{"compound": "RhIn2", "space_group": "Fddd", "system": "(001) surface", "method": "PET-MAD, on a structure that it relaxed and DFT didn't", "adsorption energy of atomic oxygen with the structure optimized and evaluated by a machine-learning potential [eV]": 0.32, "CO adsorption energy from relaxation with a machine-learned potential [eV]": -1.76, "adsorption energy difference E_ads(O) − E_ads(CO) from MLIP relaxations [eV]": 2.08}
{"compound": "Heusler CuRh2Sn", "space_group": "Fm-3m", "system": "(110) surface", "method": "PET-MAD, on a structure that it relaxed and DFT didn't", "adsorption energy of atomic oxygen with the structure optimized and evaluated by a machine-learning potential [eV]": 0.75, "OH adsorption energy from relaxation with a machine-learned potential [eV]": 0.05, "adsorption energy difference E_ads(O) − E_ads(OH) from MLIP relaxations [eV]": 0.69}
{"compound": "AuCu3-type Pt3Tm", "system": "(111) surface", "method": "PET-MAD, on a structure that it relaxed and DFT didn't", "adsorption energy of atomic oxygen with the structure optimized and evaluated by a machine-learning potential [eV]": 0.23, "CO adsorption energy from relaxation with a machine-learned potential [eV]": -1.88, "adsorption energy difference E_ads(O) − E_ads(CO) from MLIP relaxations [eV]": 2.12}